Simulation summary

gas-phase reaction Al(CH3CH(CH3)O)Cl2 → AlCl2 + CH3CH(CH3)O | a collision-limit estimate on CCSD(T)//PBE0-D3(BJ) with Lindemann falloff (remark: not checked against measurements) | log10 of the upper-bound rate coefficient in s⁻¹ (300 °C, 100 Pa N<sub>2</sub> buffer gas): -24.6
bare TiN(100), reaction Ru(EtCp)2 → C14H17Ru* + H* (by C-H scission, on the surface's metal atoms; Ru(EtCp)2 = bis(ethylcyclopentadienyl)ruthenium) at a full inhibitor layer of butyltrihydroxysilane (bound by Si(nBu)(OH)3 → SiC4H11O3* + ½ H2; 5.6 per nm²), 1.78 nm² cell, gas at 10 Pa | transition-state theory on r²SCAN+rVV10 (remark: not checked against measurements; a surface atom is drawn up, over an unknown barrier; from a constrained structure, not a true saddle; its electronic state is in doubt; the final products' energy is unknown; with estimated vibrations) | log10 of the net rate per site in s⁻¹ at 150 °C, for this reaction in the absence of competing ones: -100.5 | log10 of the net rate per site in s⁻¹ at 250 °C, for this reaction in the absence of competing ones: -81.5 | log10 of the net rate per site in s⁻¹ at 350 °C, for this reaction in the absence of competing ones: -68.5
diamond cubic Si (Fd-3m), interstitial Mn, charge 0, spin 3/2, about C3v symmetry, nucleus: Si with 4 Si at 2.34 to 2.40 Å and 1 Mn at 2.78 Å, 2.78 Å from the atom with the most spin, mean of 3 alike | DFT-HSE06 (remark: the isotropic part lacks core polarization) | ²⁹Si A-tensor principal component of least magnitude: -2.52 MHz | intermediate-magnitude principal value of the ²⁹Si hyperfine tensor: -4.43 MHz | largest-magnitude principal value of the ²⁹Si hyperfine tensor: -5.26 MHz
OH-terminated amorphous Al<sub>2</sub>O<sub>3</sub> (7.2 OH nm⁻²), tricarbonyl(cycloheptatriene)molybdenum adsorbed on a full inhibitor layer of bis(dimethylamino)dimethylsilane (bound by SiMe2(NMe2)2 + H* → SiC4H12N* + C2H7N; 1.8 per nm²), less one molecule per cell,, A = 1.11 nm² per cell | optB88-vdW//r²SCAN+rVV10 (remark: not checked against measurements; includes a rearrangement of the surface; one patch of a glass that a learned potential made; the slab has a lower form) | adsorption energy of the intact molecule, negative when bound: -1.28 eV
the gas-phase dissociative electron attachment e⁻ + InCl2(NMe2) → InCl(NMe2)⁻ + Cl | CCSD(T)//ωB97X-D3(BJ) (remark: not checked against measurements) | thermochemical reaction threshold ΔE(0 K): 1.14 eV
bare Cu(111), full inhibitor layer of trimethoxy(propyl)silane (bound by Si(nPr)(OMe)3 → SiC6H15O3* + ½ H2), 1.48 nm² cell, 2.0 molecules per nm² | rev-vdW-DF2//r²SCAN+rVV10 (remark: r2SCAN+rVV10 missed its lab check on layers' densities and losses; the full layer is bonded otherwise than a lone molecule; the full layer is unfavourable at 200 °C and 100 Pa; this layer may not form) | mean reaction energy per molecule: 0.12 eV | adsorption reaction energy of the weakest-bound molecule in the layer (negative = exothermic): 0.18 eV
amorphous mixed oxide of indium, gallium and zinc in the atomic proportions 1:3:6, Zn atom (with a share of the trapped electrons; neighbours O at 1.96, 1.98 and 2.03 Å; nearest metal Ga at 2.52 Å; 1.53 Å from the defect) at an O vacancy (charge 0; the missing O was bonded to 1 Ga and 3 Zn; nearest metals Zn at 1.5 Å, Ga at 1.5 Å, Zn at 2.0 Å, Zn at 2.3 Å and Zn at 3.4 Å) | r²SCAN ΔSCF (remark: not checked against measurements; a learned potential made the glass) | Zn 2p binding energy relative to the average for zinc in the defect-free film: -0.08 eV
InGaZnO<sub>4</sub> quenched into the amorphous state at 270 K ps⁻¹, O atom (bonded to 1 In, 2 Ga and 1 Zn; 3.07 Å from the defect) at an O vacancy holding one H (charge +1; as H on metal; the missing O was bonded to 1 In, 1 Ga and 1 Zn; nearest metals Ga at 2.0 Å, In at 2.1 Å, Zn at 2.7 Å, In at 3.1 Å and Ga at 3.4 Å) | DFT-r2SCAN (remark: not checked against measurements; a learned potential made the glass; without the cell's charged background, about 0.2 eV higher per unit of positive charge; with the core hole its sign may differ) | O 1s binding energy shift in the initial-state approximation, relative to the O mean in the pristine film: 0.49 eV | initial-state O 1s core-level binding energy shift relative to the same atom in the defect-free structure: 0.12 eV
reaction CoCl<sub>2</sub>(PH<sub>3</sub>)(g) → CoCl<sub>2</sub>(g) + PH<sub>3</sub>(g) | r²SCAN-D4//ωB97X-D3(BJ) (remark: not checked against measurements) | ΔE<sub>diss</sub>(0 K): 0.79 eV
the reaction CH3N(C)CH2C* + O* → CH3N(C)CHC* + OH* on Ni(111) | optB88-vdW//rev-vdW-DF2 (remark: the same calculation in rev-vdW-DF2 missed its lab check) | reaction barrier referenced to the separately adsorbed reactants: 1.12 eV
otherwise H-terminated Ge(001)-(2×1), reaction SnH4(g) → SnH3* + H* (dissociative adsorption) at the two atoms of one dimer (bare Ge and bare Ge), A = 2.56 nm² per surface cell | transition-state theory on HSE06-D3(BJ)//r²SCAN+rVV10 with a ωB97M-V cluster correction (remark: r2SCAN+rVV10 missed its lab check on barriers) | log10 r (r in s⁻¹ per free site), from the gas phase at 1 Torr and 300 °C: 4.2 | log10 r (r in s⁻¹ per free site), from the gas phase at 1 Torr and 400 °C: 3.9 | log10 r (r in s⁻¹ per free site), from the gas phase at 1 Torr and 500 °C: 3.8 | log10(k/s⁻¹) from the adsorbed state at 300 °C: 9.2 | log10(k/s⁻¹) from the adsorbed state at 400 °C: 9.7 | log10(k/s⁻¹) from the adsorbed state at 500 °C: 10.1
gaseous Mo(CO)2(N2), name: dicarbonyl(dinitrogen)molybdenum | r²SCAN-D4//ωB97X-D3(BJ) | ionization energy without geometry relaxation: 7.90 eV
amorphous-phase AlN, reaction Al-N + H2 → Al-H + H-N of one molecule with one Al-N bond, a single bond of length 2.04 Å selected for low TS energy, target Al bound to 4 N, departing N bound to 4 Al at 87°, 114° and 116° from the bond | r²SCAN+rVV10 (remark: this method missed its lab check on reaction energies; a learned potential made the glass; the search is unsure in glasses with a metal) | reaction energy relative to the gas-phase molecule and the pristine glass (negative = exothermic): 0.20 eV
wurtzite AlN co-doped with B (8.33% of cation sites) and La (8.33% of cation sites), fully relaxed, single Al<sub>40</sub>B<sub>4</sub>La<sub>4</sub>N<sub>48</sub> SQS | DFT (LDA) | ε<sub>⊥</sub>^S (static, E ⊥ c): 10.90 | c-axis static dielectric constant, strain-clamped: 12.00
a-Si<sub>2</sub>N<sub>2</sub>O with NH<sub>2</sub>, OH and NH surface densities of 1.7, 3.4 and 3.4 nm⁻², reaction O-H* + MoCl5 → O-MoCl4* + HCl, A = 1.18 nm² per cell | HSE06-D3(BJ)//r²SCAN+rVV10 (remark: r2SCAN+rVV10 missed its lab check on barriers; its edge-sharing tetrahedra may be unusually reactive; one patch of a glass that a learned potential made; the products lie above the transition state; the saddle may be that of another motion; the slab has a lower form) | transition-state energy referenced to the reactants at infinite separation: -1.08 eV | greatest barrier out of a local minimum on the reaction path: 1.11 eV
the reaction Rh(CH2CHCHCH2)Cp(g) + 5/6 chd(g) → Rh(s) + 3/2 C6H6(g) + CpH(g) + 4/3 H2(g), chd: 1,3-cyclohexadiene | optB88-vdW//rev-vdW-DF2 (remark: this method missed its lab check, putting depositions too far uphill) | reaction energy from total electronic energies: -0.93 eV | Gibbs free energy change at 200 °C for gaseous reactants and products each at 1 bar: -2.40 eV | Gibbs free energy change at 300 °C for gaseous reactants and products each at 1 bar: -2.65 eV | Gibbs free energy change at 400 °C for gaseous reactants and products each at 1 bar: -2.90 eV